Formula  Case  Functional  Remark  Ionization energy [eV]
ordered PbS0.5Se0.5  two-dimensional structure  PBE0@PBE  doubtful  4.91
ordered In0.75Ga0.25Te  two-dimensional structure  HSE06@PBE  -  5.72
W2MoTe6  two-dimensional structure  DFT-PBEsol  -  4.81
Ga6Te3Se2S  sheet  PBE+D3(BJ)  doubtful  5.41
ordered GaSe0.5S0.5  two-dimensional structure, +2% uniaxial strain along the shortest lattice vector  DFT-PBE  doubtful  5.87
Sb2SSeTe  two-dimensional structure, biaxially strained in plane by +3%  r2SCAN+D3(BJ)  doubtful  5.27
TiSn2Se6  two-dimensional structure, -1.5% uniaxial strain along the shortest lattice vector  LAK  doubtful: the result may owe much to the strain of another method's geometry  5.74
In6Se5S  sheet  HSE06@PBE  doubtful  6.53